| crystal | space group | functional | result |
|---|---|---|---|
| Ca$_{2}$FeAlO$_{5}$ | No. 46 | Boltzmann equation in the hybrid HSE06 | relative coherence contribution to the lattice thermal conductivity at 300 K (BTE, HSE06) 34.55 %; HSE06-BTE average phonon linewidth normalized by frequency at 300 K 5.26 % |
| AgCd2F5 | Cmcm | r2SCAN0 | magnetization M 0.00 Bohr magnetons per atom |